Simulation summary

[LAK on r2SCAN geometries] amorphous multicomponent oxide with In, Ga and Zn cations in a mole ratio of 1:4:1, Ga atom (bonded to 4 O at 1.85 to 1.86 Å), non-defective cell, melt-quench realization 8 (remark: such values missed their lab check; a learned potential made the glass): quadrupole interaction constant C_Q of the ⁷¹Ga nucleus = -11.7 MHz
[LAK on r2SCAN geometries] gallium zinc oxide (amorphous, 2 Ga per 1 Zn), Ga atom (bonded to 4 O at 1.85 to 1.87 Å), non-defective cell, melt-quench realization 6 (remark: such values missed their lab check; a learned potential made the glass): quadrupole interaction constant C_Q of the ⁷¹Ga nucleus = 6.7 MHz
[DFT (r2SCAN)] amorphous multicomponent oxide with In, Ga and Zn cations in a mole ratio of 2:3:1, Ga atom (neighbours O at 1.83, 1.85 and 1.96 Å; H at 1.59 Å; nearest metal Ga at 2.86 Å; 1.59 Å from the defect) at an O vacancy holding two H (charge +2; as one H on metal and a hydroxyl; the missing O was bonded to 1 In and 2 Ga; nearest metals Ga at 1.8 Å, In at 2.2 Å, Ga at 2.5 Å, Ga at 3.4 Å and Ga at 3.8 Å) (remark: such values missed their lab check; a learned potential made the glass; the sign means little, as η is near 1): quadrupole interaction constant C_Q of the ⁷¹Ga nucleus = -23.8 MHz, electric field gradient asymmetry parameter = 0.96
[HSE06 on r2SCAN geometries] indium gallium oxide (amorphous, 1 In per 5 Ga), Ga atom (bonded to 4 O; 3.94 Å from the defect) at interstitial H (charge +1; as a hydroxyl; nearest metals Ga at 2.3 Å, In at 2.6 Å, Ga at 2.7 Å, In at 2.9 Å and In at 2.9 Å) (remark: such values missed their lab check; a learned potential made the glass; the sign means little, as η is near 1): quadrupole interaction constant C_Q of the ⁷¹Ga nucleus = -16.9 MHz
[LAK on r2SCAN geometries] glassy Ga₂O₃, Ga atom (with a share of the trapped electrons; neighbours O at 1.89, 1.90 and 1.90 Å; nearest metal Ga at 2.45 Å; 1.54 Å from the defect) at an O vacancy holding one H (charge -1; as H on metal; the missing O was bonded to 3 Ga; nearest metals Ga at 1.5 Å, Ga at 1.7 Å, Ga at 2.0 Å, Ga at 3.1 Å and Ga at 3.3 Å) (remark: such values missed their lab check; a learned potential made the glass; metals trap two of the electrons): quadrupole interaction constant C_Q of the ⁷¹Ga nucleus = -26.0 MHz, electric field gradient asymmetry parameter = 0.31
[LAK on r2SCAN geometries] indium gallium oxide (amorphous, 1 In per 2 Ga), Ga atom (bonded to 4 O at 1.79 to 1.87 Å), non-defective cell, melt-quench realization 4 (remark: such values missed their lab check; a learned potential made the glass): quadrupole interaction constant C_Q of the ⁷¹Ga nucleus = -18.9 MHz
[HSE06 on r2SCAN geometries] gallium zinc oxide (amorphous, 5 Ga per 1 Zn), Ga atom (bonded to 4 O; 3.67 Å from the defect) at an O vacancy (charge 0; the missing O was bonded to 3 Ga; nearest metals Ga at 1.5 Å, Ga at 1.7 Å, Ga at 2.4 Å, Ga at 3.1 Å and Ga at 3.4 Å) (remark: such values missed their lab check; a learned potential made the glass): quadrupole interaction constant C_Q of the ⁷¹Ga nucleus = 7.9 MHz
[LAK on r2SCAN geometries] amorphous multicomponent oxide with In, Ga and Zn cations in a mole ratio of 3:2:1, Ga atom (bonded to 5 O; 3.79 Å from the defect) at an O vacancy holding two H (charge 0; as two H on metals; the missing O was bonded to 2 In and 2 Ga; nearest metals Ga at 1.6 Å, Ga at 1.9 Å, In at 2.9 Å, In at 3.4 Å and In at 3.5 Å) (remark: such values missed their lab check; a learned potential made the glass; includes a lasting rearrangement of the glass): quadrupole interaction constant C_Q of the ⁷¹Ga nucleus = -18.0 MHz